Relaxed structures from a DFT study of the aqueous cleavage of the Si-N bond of SiF3-NHBH2 (a cluster model of SiBN) by OH⁻; 3 further explicit waters

They can include metastable forms and fragments. Learned potentials proposed many of the starting structures.

The reactants' complex (1 B, 3 F, 10 H, 1 N, 4 O and 1 Si atoms, charge -1, singlet), relaxed in B3LYP-D4 in a continuum of water:
20
pbc="F F F"
B -0.375 -2.633 0.167
N 0.074 -1.341 -0.118
Si 1.267 -0.878 -1.143
F 2.45 -0.051 -0.433
F 0.778 0.128 -2.303
F 2.051 -2.02 -1.962
O 0.188 0.114 2.294
O 0.893 2.636 1.269
O -2.099 0.405 -0.162
O -0.684 2.568 -1.071
H 0.102 -3.638 -0.343
H -1.288 -2.803 0.962
H 0.139 -0.42 1.456
H 0.905 -0.291 2.803
H 0.372 2.657 0.435
H 0.674 1.763 1.663
H -1.343 -0.248 -0.136
H -2.717 0.046 -0.817
H -0.134 2.196 -1.777
H -1.252 1.809 -0.784

The products' complex (1 B, 3 F, 10 H, 1 N, 4 O and 1 Si atoms, charge -1, singlet), relaxed in B3LYP-D4 in a continuum of water:
20
pbc="F F F"
B -0.14 2.442 0.877
N -0.415 1.384 1.729
Si -1.187 -1.585 -0.639
F -2.474 -2.506 -1.074
F -0.196 -2.452 -1.696
F -2.216 -0.709 0.437
O -0.234 -2.089 0.643
O 2.457 -1.193 0.37
O 1.77 0.601 -1.702
O -0.881 -0.192 -1.519
H 0.706 3.254 1.177
H -0.759 2.546 -0.159
H -1.108 0.668 1.518
H -1.326 0.598 -1.175
H 2.311 -0.531 -0.341
H 0.067 1.238 2.613
H -0.538 -1.772 1.506
H 1.783 1.519 -1.389
H 0.817 0.349 -1.691
H 1.564 -1.569 0.515

An intermediate (1 B, 3 F, 10 H, 1 N, 4 O and 1 Si atoms, charge -1, singlet), relaxed in B3LYP-D4 in a continuum of water:
20
pbc="F F F"
B 2.471 -1.139 -1.594
N 2.145 -0.055 -0.77
Si 1.621 0.085 0.906
F 1.792 -1.578 1.194
F 2.757 0.371 2.073
F 1.488 1.792 0.704
O 0.013 -0.024 1.352
O -3.208 0.482 -0.667
O -1.773 2.058 1.073
O -1.598 -1.669 -0.095
H 2.784 -0.924 -2.747
H 2.447 -2.276 -1.19
H 2.194 0.852 -1.232
H -1.091 -1.969 -0.866
H -2.343 1.573 0.426
H -4.107 0.284 -0.366
H -0.513 0.808 1.28
H -1.433 2.823 0.585
H -0.954 -1.144 0.446
H -2.693 -0.35 -0.513

An intermediate (1 B, 3 F, 10 H, 1 N, 4 O and 1 Si atoms, charge -1, singlet), relaxed in B3LYP-D4 in a continuum of water:
20
pbc="F F F"
B -1.311 -0.002 1.649
N -2.137 0.01 0.513
Si -1.846 0.027 -1.205
F -1.674 1.463 -1.978
F -1.708 -1.396 -2.008
F -3.497 0.05 -1.552
O -0.052 0.005 -1.082
O 1.478 -1.83 -0.223
O 1.518 1.802 -0.228
O 2.943 -0.026 0.758
H -0.113 0.005 1.561
H -1.835 -0.019 2.741
H -3.135 0.005 0.724
H 0.468 -0.822 -0.747
H 2.138 -1.129 0.211
H 1.109 -2.339 0.514
H 1.161 2.321 0.507
H 0.489 0.821 -0.748
H 2.166 1.087 0.209
H 3.836 -0.035 0.384
